First-principles data

crystal  space group  case  method  result
TaS$_2$  #166  -  LDA  D(E) averaged from about 0.4 eV below to about 0.4 eV above E$_F$ 0.470 states/eV per atom
HfTiMoPt  I4/mmm  -  r2SCAN  D(E) averaged from about 0.4 eV below to about 0.4 eV above E$_F$ 0.636 states/eV per atom; max. Γ phonon freq. (computed cell) 274.0 cm^-1; mixing enthalpy with respect to P4/mmm Hf$_2$MoPt and P4/mmm Ti$_2$MoPt 27.83 meV/atom
Ni2Cu  P-3m1  -  PBEsol+SOC  D(E) averaged from about 0.4 eV below to about 0.4 eV above E$_F$ 1.316 states/eV per atom; max. atomic spin moment m$_s$ 0.423 μB; largest orbital moment magnitude on any atom 0.040 μB
LuOs2Si2  I4/mmm  -  r2SCAN  D(E) averaged from about 0.4 eV below to about 0.4 eV above E$_F$ 0.512 states/eV per atom; max. Γ phonon freq. (computed cell) 445.7 cm^-1
MoTiN  #129  -  r2SCAN+D3(BJ)  D(E) averaged from about 0.4 eV below to about 0.4 eV above E$_F$ 0.520 states/eV per atom
La3SbAs2  Immm  -  PBEsol  D(E) averaged from about 0.4 eV below to about 0.4 eV above E$_F$ 0.204 states/eV per atom
AuGeSb  #156  -  PBEsol  D(E) averaged from about 0.4 eV below to about 0.4 eV above E$_F$ 0.444 states/eV per atom; max. Γ phonon freq. (computed cell) 147.9 cm^-1
Ni$_3$CoSi$_8$  #221  -0.75% [110] uniaxial strain  BEEF-vdW  D(E) averaged from about 0.4 eV below to about 0.4 eV above E$_F$ 0.192 states/eV per atom; E$_{strained}$ − E$_{unstrained}$ 0.510 meV/atom; uniaxial stress σ (positive in tension) -1.512 GPa